Calculated properties

Cu2BiSbS2Cl4 (Amm2) was studied in PET-MAD-S 1.6+D3(BJ) (machine-learned potential), where its atomic volume equals 21.2 A^3/atom.

Within CHGNet 0.3.0 (machine-learned potential), Sr2OsRhO6 (R-3) is found to have an atomic volume of 12.7 A^3/atom.